| crystal | symmetry | system | theory | remark | result |
|---|---|---|---|---|---|
| Ac2SeTeF2 | P-3m1 | - | M06-SX | - | calculated min. direct gap 2.451 eV; hole effective mass mh* harmonically averaged over directions 0.522 mₑ |
| Pt4NiHg | P4/mmm | on the lattice of Pt4NiZn | r²SCAN | - | net spin moment 0.28 μ_B/atom |
| CaSbTe3 | #148 | - | LDA | - | hole effective mass mh* harmonically averaged over directions 0.247 mₑ |
| AlCoCuMn | #216 | - | r2SCAN+rVV10 | - | electronic density of states near the Fermi level (within about 0.2 eV) 0.458 states/eV per atom; Fermi velocity averaged over the Fermi surface 5.531 10⁵ m/s; spin polarization near the Fermi level -29.57 %; largest on-site spin moment 3.637 μ_B |
| FeLa2LiO6 | #148 | uniaxial strain ∥ [0001]: +1.5%, transverse dimensions constant | mBJ | not the ground state | net spin moment 0.30 μ_B/atom |
| C13H16Ru | #19 | pressurized to 8 GPa | r2SCAN+D3(BJ) | - | average electron effective mass 3.94 mₑ |
| In5Ti3 | #65 | - | r²SCAN | - | volume 19.9 A^3/atom |
| CdSn2PbTe4 | #25 | in the PbSn2ZnTe4 lattice | PBEsol | - | calculated E_gap 0.00 eV |
| Ru3CuW | #8 | - | vdW-DF3-opt1 | - | volume 13.6 A^3/atom |
| Ta2NiCl12 | #2 | - | r²SCAN | - | net spin moment 0.13 μ_B/atom |
| TiPdCuIn | F-43m | - | PBEsol | - | ΔHf -0.39 eV/atom |
| SnNi6Sc4Ge3 | #6 | pressurized to 3 GPa | r²SCAN | - | longest Sc bond length in the first coordination shell 3.091 Å; volumetric change -2.226 % |
| AlIn5P5Sb | #25 | [100] axis strained uniaxially by +1% | r²SCAN | - | average electron effective mass 0.08 mₑ |
| AlBa2GeP | #11 | - | SG4 | - | lowest optical phonon frequency at Γ (imaginary shown as negative) 46.39 cm-1 |
| SnZnCu2SSe3 | #1 | [001] axis strained uniaxially by -1% | PET-MAD-S 1.6+D3(BJ) (machine-learned potential) | - | volume 21.8 A^3/atom |
| Ga3Te4 | #12 | - | LDA | - | ΔHf -0.19 eV/atom |
| AlIn5YN7 | #160 | - | SevenNet-l3i5 (machine-learned potential) | without LO-TO splitting | highest-frequency Γ mode without LO–TO splitting 611 cm-1 |
| Mg3ScTe4 | Cmmm | - | r²SCAN | - | electronic density of states near the Fermi level (within about 0.2 eV) 0.532 states/eV per atom |
| TiHf3S8 | - | ultrathin sheet | HISS | - | calculated min. direct gap 2.007 eV |
| Al2Ga3As2Sb3 | #119 | - | PBEsol | - | volume 26.4 A^3/atom |
| KPbTa2O6 | Fm-3m | -1% uniaxial strain along [110] | SevenNet-0 (machine-learned potential) | - | strain energy 0.793 meV atom⁻¹; axial stress under uniaxial loading (tensile positive) -1.884 GPa |
| MoFeB2 | Pnma | - | mBEEF | - | electronic density of states near the Fermi level (within about 0.4 eV) 0.490 states/eV per atom |
| Cd5ZrSc4 | #123 | - | PBEsol | without LO-TO splitting | highest-frequency Γ mode without LO–TO splitting 199 cm-1 |
| TaTi2Se2Te4 | #156 | - | LDA | doubtful: it includes the strain energy of another functional's geometry | ΔHf -0.59 eV/atom |
| Al5Cu3NiRh | #99 | (100) in-plane biaxial strain of -2% | PBEsol | - | electronic density of states near the Fermi level (within about 0.2 eV) 0.284 states/eV per atom; strain energy 4.565 meV atom⁻¹; avg. in-plane stress (+ = tension) -2.740 GPa |
| Co3NiSi8 | #65 | (001) in-plane biaxial strain of -1.6% | TPSS | - | electronic density of states near the Fermi level (within about 0.4 eV) 0.269 states/eV per atom |
| Zr3Ge4 | #63 | - | PBEsol | - | volume 18.3 A^3/atom |
| Sc4Si3GeO14 | #166 | - | HSE06 | - | unit cell dimension a 6.605 Å; length of lattice vector c 16.28 Å; crystallographic density Dx 4.541 g/cm³; average nearest-neighbor distance 1.850 Å |
| Y2S2Se | #166 | in the Bi2S2Se lattice | optB88-vdW | - | calculated E_gap 2.38 eV |
| ZnMg3SeS2Te | #5 | - | Hartree-Fock | doubtful: it includes the strain energy of another functional's geometry | energy relative to the Pmm2 ordering with 57% unlike pairs -2.703 meV atom⁻¹ |
| HgMgCa2P4 | #119 | - | r²SCAN | - | electronic density of states near the Fermi level (within about 0.2 eV) 0.169 states/eV per atom |
| AlZn3La | #107 | - | WC | - | calculated E_gap 0.00 eV |